At the MS2 level, Ta3Mo5 [Pmmm] shows a DOS near EF (about ±0.2 eV) of 0.536 states/eV per atom. At the WC level, CGe2Si [Cm, monoclinic] shows a DOS near EF (about ±0.2 eV) of 0.062 states/eV per atom. According to LDA, As5Ta3 [Pmmm, orthorhombic] (pressurized to 12 GPa) has a DOS near EF (about ±0.2 eV) of 0.513 states/eV per atom. According to PBEsol, Pb3Hg2Te5 [C2/m] (-1.2% biaxial strain in the (100) plane) has a DOS near EF (about ±0.2 eV) of 0.317 states/eV per atom, a strain energy of 1.536 meV atom⁻¹ and a mean biaxial stress (tension positive) of -0.683 GPa. At the PBE level, AsGa3Sb2 [P3m1, trigonal] (uniaxially strained by +2.4% along [1-100]) shows a DOS near EF (about ±0.2 eV) of 0.031 states/eV per atom. At the LDA level, AlAs4B3 [Imm2, orthorhombic] (remark: doubtful) shows a DOS near EF (about ±0.2 eV) of 0.056 states/eV per atom. According to LDA, a sheet of MoReSe4 has a DOS near EF (about ±0.2 eV) of 0.421 states/eV per atom. At the revPBE+D3(BJ) level, CGeSi2 [Cm, monoclinic] shows a DOS near EF (about ±0.2 eV) of 0.114 states/eV per atom. At the RPBE level, Co3Cu [Cmmm, orthorhombic] shows a DOS near EF (about ±0.2 eV) of 1.203 states/eV per atom, an average Fermi velocity of 2.566 10⁵ m/s, a spin polarization near EF of -73.09 % and a maximum atom-resolved spin moment of 1.724 μB. According to r2SCAN, CsCl-type ruthenium monosilicide [Pm-3m, cubic] ((001) biaxial strain, ε∥ = +2%, ε⊥ = 0) (remark: doubtful) has a DOS near EF (about ±0.2 eV) of 0.137 states/eV per atom. According to PBE, Bi3Sr [Pm-3m, cubic] (using the CaBi3 cell parameters) (remark: doubtful) has a DOS near EF (about ±0.2 eV) of 0.470 states/eV per atom and an average Fermi velocity of 9.453 10⁵ m/s. At the AM05 level, rhombohedral elemental bismuth [R-3m, rhombohedral] (uniaxially strained by -1.5% along [1-100]) (remark: doubtful) shows a DOS near EF (about ±0.2 eV) of 0.080 states/eV per atom. At the PBE level, WCr3N4 [P-6m2] (-1.6% biaxial strain in the (11-20) plane) (remark: doubtful) shows a DOS near EF (about ±0.2 eV) of 0.658 states/eV per atom, a strain energy of 11.33 meV atom⁻¹ and a mean biaxial stress (tension positive) of -12.98 GPa. According to LDA, CuScGaC2 [P-4m2] has a DOS near EF (about ±0.2 eV) of 0.807 states/eV per atom. According to LDA, TiMo3N2 [Imm2] (-1% biaxial strain in the (001) plane) has a DOS near EF (about ±0.2 eV) of 0.357 states/eV per atom, a strain energy of 4.925 meV atom⁻¹ and a mean biaxial stress (tension positive) of -6.941 GPa. According to PBEsol, fluorite-type Al2Cu [Fm-3m, cubic] (-2% (001) biaxial strain) has a DOS near EF (about ±0.2 eV) of 0.277 states/eV per atom, an average Fermi velocity of 11.20 10⁵ m/s and a strain energy of 7.699 meV atom⁻¹.